We ran r²SCAN+rVV10 on magnesium scandium aluminum selenide (Mg2ScAlSe5) (#156) and found that its mean atomic volume is 23 Å³ per atom.

When GdYI5Br (#1) is calculated with r²SCAN+rVV10, the mean atomic volume is 42 Å³ per atom.